DFT results

Cl$_6$Hg$_3$U in C2/c / r2SCAN+rVV10 / heat of formation -1.36 eV/atom
AgPdPt$_4$ in P4/mmm / r²SCAN / σ$_{abs}$/V for a small spherical nanoparticle in water at λ = 400–700 nm 13 μm²/μm³ / σ$_{abs}$/V for a small spherical nanoparticle in water at λ = 700–1350 nm 2.4 μm²/μm³
NaICl4 in C2/c / r2SCAN+rVV10 / mean Na Bader volume 9.3 Å^3 / mean I Bader volume 27.2 Å^3 / mean Cl Bader volume 33.8 Å^3
cubic perovskite BaGeO3 in Pm-3m / r²SCAN / calculated electronic band gap 0.00 eV
GePt$_6$Y$_2$ in P$\bar{3}$m1 / r²SCAN / unscreened plasma frequency 3.69 eV / Fermi-surface rms average of v$_F$ 5.15 ×10⁵ m/s / product of electrical resistivity ρ and carrier mean free path λ 20.3 ×10⁻¹⁶ Ω m² / minimum plasma frequency 3.47 eV / ħω_p (max) 4.10 eV / ρ × λ (best axis) 15.9 ×10⁻¹⁶ Ω m²
CrGeKSe$_3$ in P2$_1$/m / HSE / calculated electronic band gap 1.05 eV
Al$_2$OTi$_3$ in P4$_1$32 / r²SCAN / 3d orbital population per Ti atom (occupied states) 2.9 / titanium 3d band centre (filled states only, Fermi level at zero) -1.65 eV / 3p orbital population per Al atom (occupied states) 2.5 / aluminum 3p band centre (filled states only, Fermi level at zero) -3.15 eV / 2p orbital population per O atom (occupied states) 4.9 / oxygen 2p band centre (filled states only, Fermi level at zero) -6.89 eV
LaPd$_9$Zn$_3$ in C2/m / r²SCAN / real part of the relative permittivity at 633 nm -2.3 / imaginary part of the dielectric constant at a wavelength of 633 nm 19
B$_2$MgRh$_5$Y$_2$ in P4/mbm / r²SCAN / real part of the relative permittivity at 633 nm 0.67 / imaginary part of the dielectric constant at a wavelength of 633 nm 20
Cr$_5$Ir$_6$Si in Immm / r²SCAN / largest sphere-integrated spin magnetisation 2.71 Bohr magnetons
Au$_4$CuGa$_2$ in R$\bar{3}$m / r²SCAN / calculated E$_g$^SOC 0.00 eV
Au$_4$Ga$_3$Y$_2$Zn in P$\bar{4}$m2 / r²SCAN / 450 nm reflectance 46 % / 550 nm reflectance 50 % / 633 nm reflectance 65 % / 650 nm reflectance 67 %